First-principles data

At the LDA level, the (11-20) facet of Al2NP (space group R3m) (3.5 Å thick layer) shows an E_vac − E_VBM of 5.92 eV.

According to HSE, phosphorus incorporated on the silicon sublattice (next to 4 Si) in GeSi2 (space group P3m1) (1 of 16 replaced) has a theoretical occupied-unoccupied gap of 0.000 eV.

According to GGA-PBEsol, the (111) facet of Ge (slab thickness 16.6 Å, H-passivated) (remark: doubtful: it includes the strain energy of another functional's geometry) has a surface energy referenced to the bulk and molecular H2 of 0.278 J m⁻².

At the EAM (force field) level, B19 PtMo shows a volume of 16.0 Å3/atom.

According to GGA-PBE, the tantalum tungsten silicide TaWSi4 (space group C2/m) has a length of lattice vector a of 8.665 Å, a cell length b of 3.260 Å, a unit-cell edge length c of 6.525 Å, a theoretical density of 9.274 g/cm³, an avg. NN distance rNN of 2.652 Å and a cell angle beta (conventional cell) of 112.0 deg.

At the GGA-PBEsol level, a neutral Ge interstitial in SnGe2 (space group P-6m2) (36-atom cell, Sn-rich) (remark: doubtful: it includes the strain energy of another functional's geometry) shows an E_f of 1.55 eV.

According to r²SCAN, a neutral selenium antisite on the tellurium site (5-fold site) in Y4SeSTe4 (space group Imm2) (periodic cell with 30 atoms) has a theoretical widest DOS gap near the Fermi level EF of 1.018 eV and a theoretical occupied-unoccupied gap of 1.018 eV.

At the HSE06@PBE level, a neutral sulfur vacancy defect (site 2 of 3) in Na6S5O (space group P31m) (periodic cell with 36 atoms) shows a theoretical widest DOS gap near the Fermi level EF of 2.452 eV and a theoretical occupied-unoccupied gap of 2.452 eV.

According to GGA-PBEsol, the (110) facet of titanium palladium silicide TiPdSi (space group F-43m) (10.3 Å thick layer) has a theoretical band-gap energy of 0.15 eV.

According to GGA-PBE, Bi substituting for Pb in Au2Pb (space group Fd-3m) (1 in 8) (remark: doubtful: it includes the strain energy of another functional's geometry) has a substitution energy E_sub of -0.08 eV.

At the GGA-PBE level, neutral boron in an interstitial position in CsCl-type RhMg (32-atom simulation cell, Mg-rich chemical potentials) shows an E_f of 0.06 eV.

At the LDA level, the (111) facet of lead fluoride PbF2 (space group Fm-3m) (10.4 Å thick layer) (remark: doubtful: it includes the strain energy of another functional's geometry) shows an E_surf of 0.35 J m⁻².

At the HSE06@PBE level, the (11-20) facet of cesium lithium sulfide CsLiS (space group P6_3/mmc) (4.3 Å thick layer) shows a conduction band minimum below the vacuum level of 1.24 eV.

According to GGA-PBEsol, the (010) facet of M'-type TaYO4 (5.4 Å thick layer) has a conduction band minimum below the vacuum level of 3.01 eV.

At the GGA-PBE level, bismuth incorporated on the copper sublattice in CuBa2O2Te (space group P4/mmm) (1 of 4 replaced) shows a length of lattice vector a of 4.325 Å, a unit-cell edge length c of 7.648 Å, a mean distance between the dopant and its 4 nearest neighbours of 2.361 Å and a relative change in mean atomic volume of 3.842 %.

According to PET-OMAD-S (machine-learned potential), wurtzite BN has a formation energy from the elements of -1.37 eV/atom. In experiments on it, the formation enthalpy is -262 kJ/mol (w-BN (wurtzitic), 298 K, derived from measured w-BN to h-BN transformation enthalpy, differential scanning calorimetry).